Calculated properties

With harmonic transition-state theory on rev-vdW-DF2, we obtain for CH3CH2C(O)CHCCCH(ads) → CH2CH2C(O)CHCCCH(ads) + H(ads) on the Ir(100) surface (remark: this method missed its lab check on barriers) a log10 of the forward rate constant in s⁻¹ at 200 °C of 9.1, a log10 of the forward rate constant in s⁻¹ at 300 °C of 9.6, a log10 of the forward rate constant in s⁻¹ at 400 °C of 10.1 and a lg(k_rev/s⁻¹) at 300 °C, site-normalised, unit coverages of 5.8.

With harmonic transition-state theory on rev-vdW-DF2, we obtain for the reaction Rh(MeCp)(chd)* + O* → Rh(chd)* + cyclo[C(CH3)(O)CHCHCHCH]* on Rh(211) precovered with 7.9 O per nm² (1.78 nm² cell, chd: 1,3-cyclohexadiene) (remark: this method missed its lab check on clean surfaces' barriers; the layer rearranges into a higher form than its reference, and a lower one may exist; an adsorbate's ring lies on the surface, and has nearly left its metal; the barrier may be too high, as the path starts above the reactants' lowest state; the barrier may be too low, as DFT didn't follow the whole path; DFT didn't follow the whole path; may be too fast, as any rise to the separated fragments isn't counted) a base-10 logarithm of the per-site forward rate constant in s⁻¹ at 200 °C and unit coverages of -11.5, a base-10 logarithm of the per-site forward rate constant in s⁻¹ at 300 °C and unit coverages of -7.3 and a base-10 logarithm of the per-site forward rate constant in s⁻¹ at 400 °C and unit coverages of -4.4.

With harmonic transition-state theory on r2SCAN+rVV10//rev-vdW-DF2, we obtain for HCOOH* → CHOH* + O*, Ru(10-15), 1.2 chd nm⁻² precoverage (1.69 nm² cell, chd: 1,3-cyclohexadiene) (remark: the same calculation in rev-vdW-DF2 missed its lab check on clean surfaces' barriers) a log10 of the forward rate constant in s⁻¹ at 200 °C of 5.2, a log10 of the forward rate constant in s⁻¹ at 300 °C of 6.5, a log10 of the forward rate constant in s⁻¹ at 400 °C of 7.5 and a lg(k_rev/s⁻¹) at 300 °C, site-normalised, unit coverages of -1.7.

With harmonic transition-state theory on RPBE//rev-vdW-DF2, we obtain for N2O* dissociation to NO* + N* on CH2CHCH2/Mo(110) with 2.7 CH2CHCH2 species/nm² (slab cell with a surface area of 1.12 nm²) (remark: an adsorbed state may be short-lived; it may split as it lands) a log10 of the forward rate constant in s⁻¹ at 200 °C of 8.3, a log10 of the forward rate constant in s⁻¹ at 300 °C of 9.1 and a log10 of the forward rate constant in s⁻¹ at 400 °C of 9.7.